First-principles data

## bare Mo(110) surface, surface Mo atom (bonded to 10 Mo, and to 2 N and Mo of the adsorbate; 0.2 Å above the adsorbate-free surface's top heavy atom) beside reacted Mo(NtBu)2(NMe2)2 (split into C10H24MoN3 (on Mo) and C2H6N (on Mo)), surface coverage 0.65 nm⁻²
r2SCAN ΔSCF on r2SCAN+rVV10 geometries results
remark: its lab check passed, but had no case like this; other products may be lower
Mo 3d5/2 core-level binding energy relative to E_F (calibrated against one experimental peak): 227.92 eV
Mo 3d5/2 BE shift from the substrate signal: 0.02 eV
Mo 3d5/2 initial-state shift vs. the substrate line: 0.13 eV
final-state contribution to the Mo 3d5/2 core-level shift relative to the substrate peak: -0.11 eV